Compound & Space group & Method & Vibrational frequency with the highest IR intensity [1/cm] & Infrared intensity IIR of the strongest IR-active phonon [km/mol] & Total integrated IR intensity [km/mol] & Frequency of the highest polar LO mode [1/cm] \\
\hline
Hf3GeO8 & I-42m & r²SCAN & 569 & 3727 & 11243 & 795 \\